{"compound": "Cd3O2S", "space_group": "Cc", "system": "O vacancy, site 4a at 0.41 0.26 0.64", "method": "DD-RSH-CAM", "remark": "further charges may be stable", "transition level above valence band (+2/+1) [eV]": 1.53, "transition level below conduction band (+2/+1) [eV]": 0.05, "transition level above valence band (+1/0) [eV]": 1.56, "transition level below conduction band (+1/0) [eV]": 0.01}
{"compound": "barium monofluorophosphate", "space_group": "P2₁/c, no. 14", "system": "(100)-oriented surface, terminated by Ba over O, from the bulk band edges", "method": "r2SCAN", "electron affinity [eV]": -0.35}
{"compound": "Sr₃SeF₃", "space_group": "R-3, no. 148", "system": "single F ↔ Se site swap, charge: 0", "method": "r2SCAN", "remark": "ends as another defect, in which an exchanged atom lies far from the site that it was given", "energy to exchange two nearby atoms [eV]": 1.37}
{"compound": "AgAl₃As₂Te₂", "space_group": "P-4m2, no. 115", "system": "As vacancy", "method": "r²SCAN+rVV10 with HSE06 band edges", "remark": "further charges may be stable", "transition level above valence band (+1/-1) [eV]": 0.42, "transition level below conduction band (+1/-1) [eV]": 1.11}
{"compound": "Mg₂HgZn₂Se₅", "space_group": "I-4m2, no. 119", "system": "(100)-oriented surface, terminated by Mg₂HgZn₂Se₅ over Mg₂HgZn₂Se₅, from the bulk band edges", "method": "r²SCAN+rVV10", "electron affinity [eV]": 4.37}
{"compound": "NbV₂B₄", "space_group": "Immm, no. 71", "system": "(112)-oriented surface, terminated by B over VB", "method": "r2SCAN", "work function [eV]": 4.65}
{"compound": "BaSi₆N₈", "space_group": "Imm2, no. 44", "system": "(110)-oriented surface, terminated by a half layer of Ba over N", "method": "r2SCAN", "outer atoms move out from slab middle (Ba) [Å]": -0.32}
{"compound": "Mg₂SnSiAs₄", "space_group": "I-4, no. 82", "system": "Al dopant on a Sn site, in the growth that favours it most", "method": "r²SCAN+rVV10 with HSE06 band edges", "formation energy with Fermi level in mid gap [eV]": 0.31}
{"compound": "MgTeO₄", "space_group": "P2/c, no. 13", "system": "self-trapped electron polaron", "method": "r2SCAN", "trapping energy [eV]": 0.05, "level below conduction band [eV]": 1.45, "distortion energy [eV]": 1.40, "hopping barrier [eV]": 0.05}
{"compound": "Mg2HgZnS4", "space_group": "I-42m", "system": "Li on Mg's site", "method": "HSE06", "transition level above valence band (+1/-1) [eV]": 0.77, "transition level below conduction band (+1/-1) [eV]": 2.02}
{"compound": "LuTaO4", "space_group": "I41/a", "system": "Nd on Lu's site, in the growth that favours it most", "method": "r²SCAN with HSE06 band edges", "remark": "further charges may be stable", "formation energy with Fermi level in mid gap [eV]": 0.35}
{"compound": "Hf₄NbC₄", "space_group": "I4/m, no. 87", "system": "(001)-oriented surface, terminated by Hf₄NbC₄ over Hf₄NbC₄", "method": "r2SCAN", "tensile surface stress averaged over directions [N/m]": 3.3}